Compound	System	Functional	Remark	Result
bare Mo(110) surface	reaction [C4H9O3P]H* + MoO2Cl2 → [C4H9O3P]MoOCl2(OH)* at a full inhibitor layer of butylphosphonic acid (bound by BuPO3H2 → PC4H10O3* + ½ H2; 5.9 per nm²), 1.54 nm² cell, gas at 10 Pa	transition-state theory on rev-vdW-DF2//r²SCAN+rVV10	not checked against measurements; a higher saddle may lie on the way; with estimated vibrations	log10(k_rev/s⁻¹) at 400 °C -7.7; log10 of the reaction probability per surface collision at 400 °C -24.0
bare W(110)	reaction C4H9* + NH3 → C4H10 + NH2* at a full inhibitor layer of butanethiol (bound by BuSH → C4H9* + S* + ½ H2; 2.7 per nm²), 1.48 nm² cell, gas at 10 Pa	transition-state theory on rev-vdW-DF2//r²SCAN+rVV10	r2SCAN+rVV10 missed its lab check on layers' densities and losses	log10(k_rev/s⁻¹) at 250 °C -4.0; activation energy from the local Arrhenius slope for gaseous product desorption at 250 °C 0.35 eV; 250 °C desorption rate constant of the gaseous product, as log10(k/s⁻¹) 12.2; log10 of the reaction probability per surface collision at 250 °C -9.2
bare TiN(100) slab	reaction RuO4 → RuO4* (between the inhibitors) at a full inhibitor layer of acetylacetone (enol) (bound by Hacac → C5H7O2* + ½ H2; 3.4 per nm²), 1.78 nm² cell, gas at 10 Pa	transition-state theory on rev-vdW-DF2//r²SCAN+rVV10	not checked against measurements; each molecule is taken to wait as the bound ion; from a constrained structure, not a true saddle; other bonds change too; the top may be a constrained point on the way into the layer; with estimated vibrations	log10(k_rev/s⁻¹) at 250 °C -8.2
bare Ru(0001)	reaction RuO4 → RuO3* + O* at a full inhibitor layer of (dimethylamino)trimethylsilane (bound by SiMe3(NMe2) → SiC5H14N* + ½ H2; 1.9 per nm²), 1.57 nm² cell, gas at 10 Pa	transition-state theory on rev-vdW-DF2//r²SCAN+rVV10	not checked against measurements; from a constrained structure, not a true saddle; its electronic state is in doubt; the inhibitors move aside, over an unknown barrier; with estimated vibrations	log10(k_rev/s⁻¹) at 250 °C 10.8